Computed values

compound & symmetry & case & functional & remark & energy per atom referenced to the R-3m-ordered phase with 40% unlike pairs [meV per atom] \\
\hline
Ca$_4$As$_2$HBr & R-3m & 20% unlike-species pairs, R-3m ordering & PET-OMat-S (machine-learned potential) & doubtful: the cell's symmetry or starting geometry may have kept it from a lower structure & 215.5 \\